Calculated properties

Q: What does DFT-LDA give for BiCuSeO (P4/nmm) (biaxial ε∥ = -1.5%, (001) plane)?
A: The computed bandgap is 0.41 eV.
In experiments on unstrained BiCuSeO (ZrSiCuAs type, P4/nmm), the band gap is 0.8 eV (approximate).

Task: estimate the DFT (PBEsol) result for SrZnGaGe2 (I-4m2) (remark: without LO-TO splitting).
Answer: ω_max(Γ) 218 cm-1

Task: estimate the DD-RSH-CAM result for zinc telluride.
Answer: computed minimum direct energy gap 2.414 eV
Measurements on it find a band gap of 2.28 eV (298 K).

Task: estimate the MACE-MPA-0 (machine-learned potential) result for InAl2GaBAs5 (Cm) (biaxial ε∥ = +2%, (001) plane).
Answer: E(ε) − E(0) 5.300 meV/atom and average in-plane stress (tensile positive) 1.842 GPa

Q: What does r2SCAN meta-GGA give for rocksalt hafnium(III) nitride (Fm-3m) (+3.6% shear, axes [001] and [110])?
A: The lowest zone-center optical phonon frequency (negative if imaginary) is 489.1 cm-1.

Q: What does DFT (PBEsol) give for CdSb2 (P43212) (remark: doubtful)?
A: The isotropically averaged refractive index n(λ → ∞) is 3.841.

Q: What does SevenNet-l3i5 (machine-learned potential) give for K3ClBr2 (P-3m1) (under an applied pressure of 0.5 GPa)?
A: The average volume per atom is 34.8 Å³ per atom.

Q: What does revTPSS give for Pb2Hg2Se3Te (R3m) (remark: doubtful: it includes the strain energy of another functional's geometry)?
A: The ΔHf is -0.16 eV/atom.

Task: estimate the vdW-DF2 result for VMoSi3Ge (Cm).
Answer: average volume per atom 14.7 Å³ per atom

Q: What does vdW-DF-cx give for Pd2Al3Sn (Pn-3m)?
A: The mean density of states in a window of roughly ±0.4 eV centred on EF is 0.347 states/eV per atom.

Q: What does r2SCAN meta-GGA give for Ga4N3As (P3m1) (-3% strain applied along the [1-100] axis)?
A: The lowest zone-center optical phonon frequency (negative if imaginary) is 54.44 cm-1.

Task: estimate the HSE06 hybrid DFT result for KInC2O6 (R-3) (biaxial ε∥ = +1.6%, (0001) plane).
Answer: computed bandgap 5.31 eV

Task: estimate the HSE06 hybrid DFT result for HgZn2TeSe2 (Imm2).
Answer: computed bandgap 0.92 eV

Task: estimate the r²SCAN0 result for HfZrIr2As2 (P-4m2).
Answer: computed bandgap 1.59 eV

Task: estimate the r2SCAN meta-GGA result for α-germanium(II) telluride (remark: without LO-TO splitting).
Answer: ω_max(Γ) 157 cm-1
When it is measured, the highest zone-centre phonon is 123 cm⁻¹ (rhombohedral, A1 mode, Raman).

Task: estimate the HSE06 hybrid DFT result for CuCdAlS3 (Cm) (biaxial ε∥ = +2%, (001) plane).
Answer: computed minimum direct energy gap 1.904 eV, E(ε) − E(0) 4.840 meV/atom and average in-plane stress (tensile positive) 1.844 GPa

Q: What does rVV10 give for NbMoS2Se2 (P-6m2)?
A: The lowest zone-center optical phonon frequency (negative if imaginary) is 22.90 cm-1.

Q: What does r2SCAN meta-GGA give for ordered Cs0.6Li0.4I (Imm2)?
A: The harmonic average of the effective mass of holes over crystal directions is 1.011 m₀.

Q: What does HSE06 hybrid DFT give for SrPbHf2O6 (Imm2) (+2% strain applied along the [001] axis)?
A: The computed bandgap is 4.60 eV.

Task: estimate the DFT (PBEsol) result for CaCdC4N4S4 (C2).
Answer: computed bandgap 2.87 eV

Task: estimate the rSCAN result for ZrPt6Al (P4/mmm).
Answer: mean density of states in a window of roughly ±0.2 eV centred on EF 0.471 states/eV per atom

Task: estimate the vdW-DF3-opt1 result for SrZn2Ga3 (P6/mmm).
Answer: average volume per atom 19.3 Å³ per atom

Q: What does r2SCAN meta-GGA give for BaGeO3 (R-3) (-0.5% biaxial strain in the (11-20) plane)?
A: The E(ε) − E(0) is 0.370 meV/atom and the average in-plane stress (tensile positive) is -0.839 GPa.

Task: estimate the DFT-LDA result for Sr2SnI6 (C2/m) (+1.5% biaxial strain in the (001) plane).
Answer: E(ε) − E(0) 1.786 meV/atom and average in-plane stress (tensile positive) 0.428 GPa